gaseous Ru(CO)4, name: tetracarbonylruthenium by G0W0@ωB97X-D3(BJ)//ωB97X-D3(BJ) (remark: not checked against measurements) -> binding energy of occupied level 13 counted down from the HOMO, degenerate levels counted once 35.4 eV
monoclinic hafnia, (H_i–W_Hf) defect complex, charge 0, spin 1/2, about C1 symmetry, nucleus: O with 1 H at 2.07 Å, 3 Hf at 2.09 to 2.26 Å and 1 W at 2.13 Å, 2.13 Å from the atom with the most spin by r2SCAN on HSE06 geometries -> oxygen-17 quadrupole coupling constant (QCC) -2.57 MHz, Voronoi atomic spin population ρ 0.027 electrons
cobalt disilicide (Fm-3m), unsupported 1.13-nm-thick nanosheet with (110) faces, made, 6-atomic-layer slab, ordered H adsorption on the top side at a coverage of 5 × 10¹⁴ atoms/cm², conduction along [001] at 300 K by DFT-r2SCAN (remark: not checked against measurements) -> ballistic electrical conductance per unit width with a rigid -0.2 eV shift of the Fermi level 5.04 G₀/nm, ballistic electrical conductance per unit width with a rigid -0.1 eV shift of the Fermi level 5.03 G₀/nm, ballistic electrical conductance per unit width with a rigid +0.1 eV shift of the Fermi level 6.28 G₀/nm, ballistic electrical conductance per unit width with a rigid +0.2 eV shift of the Fermi level 6.30 G₀/nm
AlN(10-10), with one NH2 on each top Al and one H on each top N, N atom (bonded to 2 C and Hf; accepting an H bond from N; one of 3 alike) of intact adsorbed Hf(NMe2)4, coverage 1.08 per nm² by r2SCAN ΔSCF on r2SCAN+rVV10 geometries (remark: not checked against measurements) -> N 1s XPS chemical shift vs. N bonded to 2 C and one Hf in gaseous tetrakis(dimethylamido)hafnium -1.44 eV, initial-state contribution to the N 1s core-level shift relative to N bonded to 2 C and Hf in gas-phase Hf(NMe2)4 -0.52 eV, N 1s binding-energy shift due to final-state effects, relative to nitrogen bonded to 2 C and Hf in gaseous tetrakis(dimethylamido)hafnium -0.92 eV
amorphous InGaZnO4 with 6.9 OH per nm², band of the Ga-O stretch of OH bonded to Ga (the higher in wavenumber of 2 such; one mode per cell) at the reacting site before the step O-H* + SiMe3(NMe2) → O-SiMe3* + HNMe2, 1.2 nm² cell by rev-vdW-DF2 (remark: such values missed their lab check in r2SCAN+rVV10; one small patch, and a learned potential made the glass) -> harmonic vibrational frequency 641 1/cm
tetragonal PTO (P4mm), Pt_Pb center by DFT-HSE06 (remark: spin-orbit coupling matters here, and is left out; less sure for a partly filled d or f shell; the host's gap is unsure) -> (+1/0) level relative to the valence band maximum 0.22 eV, (+1/0) level's depth below the conduction band minimum 2.89 eV
pristine Si(100) in the p(2×2) buckled-dimer reconstruction after an uptake of 1.7 H atoms nm⁻², recoil ejection of SiH from the surface, T = 0 K, supercell area 1.18 nm², outward normal recoil of the whole SiH species, with its Si atom 1.38 Å deeper than the topmost atom and 3 Si–Si bonds to the surface by r2SCAN+rVV10 on r2SCAN geometries (remark: the same calculation in r2SCAN missed its lab check on differences between elements' cohesive energies) -> energy to remove a neutral SiH fragment to infinity without any relaxation 7.04 eV
heavily Si-doped GaAlAs2 (P-4m2) with 3.12% substitution on the Ga sublattice (3.4×10²⁰ cm⁻³), chemically ordered alloy, periodic neutral impurities, r2SCAN lattice of the undoped host, spin-orbit coupling neglected by DFT-r2SCAN (remark: the same calculation in HSE06 missed its lab check) -> conductivity effective mass along c (pristine host, rigid-band model, same electron density) 0.337 m_e, conductivity effective mass perpendicular to c (pristine host, rigid-band model, same electron density) 0.254 m_e
β-Si3N4(10-10) with 3.0 × 10¹⁴ H atoms/cm² adsorbed on the previously clean surface, reaction H(g) → H(surface), lateral cell area of 1.32 nm² by RPBE//r2SCAN+rVV10 (remark: not checked against measurements; a rebuilt layer, which a real surface needn't reach) -> avg. reaction energy, zero to current coverage -3.77 eV
H_i defect in amorphous In-Hf-Zn oxide, cation ratio In:Hf:Zn = 3:1:2, number of atoms: 145, sample index: 5 by DD-PBE0 + transition-state theory with r2SCAN prefactors (remark: a learned potential made the glass; the activation energy is too high, to judge by measurements on In-Ga-Zn oxides) -> log10 of the defect diffusion coefficient in cm²/s for charge state +1 at 100 °C -18.5, log10 of the defect diffusion coefficient in cm²/s for charge state +1 at 200 °C -15.0, log10 of the defect diffusion coefficient in cm²/s for charge state +1 at 300 °C -12.7, log10 of the defect diffusion coefficient in cm²/s for charge state +1 at 400 °C -11.1
ZrSiO4 (I41/amd), vacancy of Zr, net spin 1 μB at charge -3 and 0 μB at charge -4 by HISS (remark: one charge is never the lowest (negative U); such values missed their lab check) -> PL FWHM (0 K, electron capture, initial charge -3) 0.71 eV
4H-SiC (space group P6₃mc) with 0.781% of the C atoms replaced by Al (3.8×10²⁰ cm⁻³), neutral dopant in a periodic supercell, quasi-cubic site with 4 Si neighbors, undoped r2SCAN lattice parameters, 3m site symmetry, without SOC by LAK on r2SCAN geometries (remark: not checked against measurements; another form is close in energy, and other methods may prefer it) -> calculated mean in-gap impurity-band position ⟨E_IB⟩ − E_VBM (minority spin) 1.27 eV, calculated onset of the impurity band in the gap (minority spin, VBM set to zero) 1.04 eV, calculated highest energy of the dopant-induced gap band in the minority spin channel with respect to the VBM 1.57 eV, minority-spin in-gap impurity band filling 67 %, Al-projected weight of the in-gap impurity band (minority spin) 21 %, percentage of the dopant-induced minority-spin band in the gap residing on the atoms next to aluminum 32 %
wurtzite ZnO (P63mc), Ag on Zn's site next to a vacancy of Zn, net spin 2 μB at charge +1 and 1 μB at charge 0 by DD-r2SCAN (remark: the spin is unsure; such values missed their lab check) -> energy released on relaxing charge state +1 from the equilibrium geometry of charge state 0 to its own 0.74 eV, S (q = +1, from the q = 0 geometry) 28, effective phonon energy ħΩ in charge state +1, along the +1/0 configuration coordinate 22 meV, energy released on relaxing charge state 0 from the equilibrium geometry of charge state +1 to its own 0.65 eV, S (q = 0, from the q = +1 geometry) 20, effective phonon energy ħΩ in charge state 0, along the +1/0 configuration coordinate 26 meV
niobium metal (Im-3m), argon replacing niobium at the pure edge (1/2)⟨111⟩ dislocation, slip vector 1/2⟨111⟩ on (110), line sense along ⟨112⟩, one defect per 8.0 Å of dislocation length by DFT-PBEsol -> d_NN(Ar) in the bulk 2.62 angstrom, Löwdin charge of Ar in the bulk 0.49 e
(Ca, Ge)-codoped w-GaN with Ca on 12.5% and Ge on 12.5% of cation sites, σ = 0, single SQS configuration, Ga36Ca6Ge6N48 by r2SCAN+rVV10 -> ECN(N) 3.6, d_mean(N), bond length 1.947 angstrom
shorted FeCAP made of (001)-oriented Pca21 Hf0.5Zr0.5O2 and Mo(110) electrodes, 8 cation planes, ordered alloy film, bcc Mo strained in-plane to the film, monodomain with abrupt interfaces, P from cubic fluorite, top electrode's first atomic layer swapped entirely for W, down-polarized (away from the top interface) by PBEsol on r2SCAN+rVV10 geometries (remark: not checked against measurements) -> ΔΦ_Bn at the top interface vs. the unmodified interface -0.05 eV
molybdenum (Im-3m), Cu_Mo–P_Mo defect pair, separated by 4.45 Å, their lattice sites by 4.46 Å, 2 host atoms adjacent to both, 108-site supercell by DFT-r2SCAN -> relaxation volume change ΔV_rel on pairing 0.0 Å³, maximum displacement d_max of the host atoms 0.06 angstrom, Cu Bader charge -0.38 e, minimum Cu-Mo distance 2.74 angstrom, offset Δr(Cu) from the lattice site 0.02 angstrom, P Bader charge -1.01 e
amorphous In-Ga-Zn-O (In:Ga:Zn = 1:2:1), In atom (bonded to 6 O; 2.94 Å from the defect) at an O vacancy (charge 0; the missing O was bonded to 1 In and 2 Ga; nearest metals Ga at 1.5 Å, Ga at 1.8 Å, In at 2.9 Å, In at 2.9 Å and Zn at 3.2 Å) by DFT-r2SCAN (remark: not checked against measurements; a learned potential made the glass; with the core hole its sign may differ) -> initial-state chemical shift of the In 1s binding energy from its mean in the defect-free film -0.17 eV, initial-state ΔBE(In 1s) vs. the same atom without the defect 0.15 eV
amorphous In-Ga-Zn-O (In:Ga:Zn = 1:3:2), O atom (bonded to 1 Ga and 3 Zn; 3.71 Å from the defect) at interstitial H (charge +1; as a hydroxyl; nearest metals Ga at 2.3 Å, Zn at 2.4 Å, Zn at 2.4 Å, Ga at 2.7 Å and Zn at 2.7 Å) by LAK on r2SCAN geometries (remark: such values missed their lab check; a learned potential made the glass) -> ¹⁷O quadrupolar coupling constant C_Q 2.75 MHz
SiO2/4H-SiC (polar faces), Si atom (bonded to 3 O at 1.63 to 1.64 Å and 1 Si at 2.41 Å; 1.4 Å from the defect's centre; 2.6 Å into the amorphous SiO2 from the interface at the Si face (0001) of 4H-SiC) at an O vacancy (charge 0; 2.7 Å into the amorphous SiO2 from the interface at the Si face (0001) of 4H-SiC) in a stack by r2SCAN ΔSCF on HSE06 geometries (remark: atoms' shifts narrowly missed their lab check; one small model of the interface; the frozen core made Si's shifts 12% too large in test molecules; includes this model's interface dipole) -> Si 2p core-level shift relative to the mean binding energy inside defect-free 4H-SiC 1.69 eV
3C-SiC (F-43m) with Tl on 3.12% of the C sites (1.5×10²¹ cm⁻³), periodic array of neutral dopants, at the undoped r2SCAN lattice, no spin-orbit coupling by HSE06 on r2SCAN geometries (remark: not checked against measurements) -> unfolded valence-band dispersion velocity relative to the undoped valence band, at the energy where one hole per dopant would be accommodated 0.94, spectral weight retained by the unfolded valence band at the level one hole per dopant would reach 69 %, share of the band on Tl in the valence band at the level that one hole per dopant would reach 0.8 %, undoped valence-band weight on the to-be-substituted atom at E_F for a hole density equal to the dopant density 2.3 %
orthorhombic Sb2Se3 (Pnma), interstitial Zn by r2SCAN+rVV10 -> d_NN(Zn–Se) at q = +2 2.42 angstrom, d_NN(Zn–Se) at q = 0 2.45 angstrom
acetylacetone (enol) adsorbed on hydroxylated monoclinic ZrO2(-111), with 2.3 terminal OH, 2.3 bridging OH and 2.3 H2O per nm², coverage 0.75 per nm², reacted: split into C5H7O2 (on Zr) and H (on O), 1 O-H bond opened by rev-vdW-DF2//r2SCAN+rVV10 (remark: not checked against measurements; other products may be lower) -> reactive adsorption energy relative to the gas-phase molecule (negative = exothermic) -1.17 eV
In-Zn-O in the amorphous phase (In:Zn at. ratio 1:2), Zn atom (bonded to 4 O at 1.95 to 2.06 Å), pristine structure from quench run 7 by HSE06 on r2SCAN geometries (remark: such values missed their lab check; a learned potential made the glass) -> ⁶⁷Zn NQCC (C_Q) 18.1 MHz
CO on S's site in free-standing monolayer 1T-HfS2 by r2SCAN+rVV10 (remark: such values missed their lab check) -> (-1/-2) level relative to the valence band maximum 1.36 eV, (-1/-2) level's depth below the conduction band minimum 0.27 eV, Fermi-level position of the -1/-2 charge-state transition, with the vacuum level as zero -5.35 eV
α-cristobalite SiO2(101) slab bearing 4.9 single silanols (≡Si-OH) per square nanometer of surface, band of the C-H stretch of CH3 bonded to N (mixed with the symmetric C-H stretch of CH3 bonded to N; the lower in wavenumber of 2 such; one mode per cell) at the reacting site after the step Zr-O-H* + Hf(NMe2)4 → Zr-O-Hf(NMe2)3* + HNMe2 (earlier: ZrCl4 binds at O-H and loses Cl as HCl, then H2O replaces the grafted group's Cl with OH, releasing HCl (three times)), lateral cell size 1.6 nm² by rev-vdW-DF2 (remark: such values missed their lab check in r2SCAN+rVV10; the product may have lower forms) -> harmonic vibrational frequency 2846 1/cm
gaseous ZrI3, name: zirconium triiodide by G0W0@ωB97X-D3(BJ)//ωB97X-D3(BJ) (remark: not checked against measurements) -> binding energy of occupied level 1 counted down from the HOMO, degenerate levels counted once 7.9 eV, binding energy of occupied level 2 counted down from the HOMO, degenerate levels counted once 9.9 eV, binding energy of occupied level 3 counted down from the HOMO, degenerate levels counted once 10.4 eV, binding energy of occupied level 4 counted down from the HOMO, degenerate levels counted once 11.2 eV, binding energy of occupied level 5 counted down from the HOMO, degenerate levels counted once 11.8 eV, binding energy of occupied level 6 counted down from the HOMO, degenerate levels counted once 20.9 eV
B3-type ZnO:Hf with cation-site occupancies of 2.08% Hf and 2.08% compensating vacancies, σ = 0, single SQS configuration, Zn46HfO48 by DFT-PBEsol (remark: not checked against measurements) -> relative energy (wurtzite phase = 0) 21.4 meV per formula unit
wurtzite gallium(III) nitride (P6_3mc), (Sc_Ga–Mn_Ga) defect complex, charge 0, spin 2, about Cs symmetry, nucleus: N with 3 Ga at 1.95 Å and 1 Mn at 2.04 Å, 2.04 Å from the atom with the most spin by DFT-HSE06 -> isotropic part of the nitrogen-14 hyperfine tensor 4.09 MHz, ¹⁴N dipolar HFCC A_dip (A∥ = A_iso + 2A_dip) 0.73 MHz, ¹⁴N nuclear quadrupole coupling constant -1.33 MHz, η_EFG 0.37, Voronoi atomic spin population ρ 0.071 electrons, site-projected net spin of s character (PAW sphere) 0.005 electrons
amorphous Al2O3 with 7.2 OH per nm², surface O atom (bonded to H and 2 Al, and to Zr of the adsorbate; donating an H bond to O; 1.2 Å below the adsorbate-free surface's top heavy atom) beside intact adsorbed Zr(NEtMe)4, coverage 0.45 per nm² by r2SCAN on r2SCAN+rVV10 geometries (remark: one small patch, and a learned potential made the glass; the surface is metastable, as it has a lower form; at best metastable, as a reacted form is lower; a bond of the surface opens) -> Bader atomic charge q(O) in the electronic ground state -1.52 e, Bader charge on core-ionised O, counting the hole's positive charge -0.98 e
shorted FeCAP made of (111)-oriented Pca21 Hf0.5Zr0.5O2 and Ru(0001) electrodes, 6 cation planes thick, ordered alloy, hcp Ru strained to fit the film, abrupt single-domain model, polarization counted from cubic fluorite, with Ta in place of the metal of the electrode's first plane at its top interface, at the top electrode by TASK on r2SCAN+rVV10 geometries (remark: the same calculation in r2SCAN+rVV10 missed its lab check; an electrode reconstructed; includes any change in the interface's bonding) -> change in electron barrier height on polarisation reversal (pointing away from the electrode minus towards it) 0.09 eV
Si(SiH3)(OH)2-H + HF + H3O⁺ (aq), Si-H bond cleavage (Si cluster), with 3 extra waters treated explicitly, 1 mol L⁻¹ preassembled etchant, via an associative path other than the lowest path identified by PBE0-D3(BJ)/SMD//B3LYP-D4 (remark: this method missed its lab check) -> free energy of activation ΔG_act (25 °C, max. rise from reactants or any prior minimum) 63.1 kJ mol⁻¹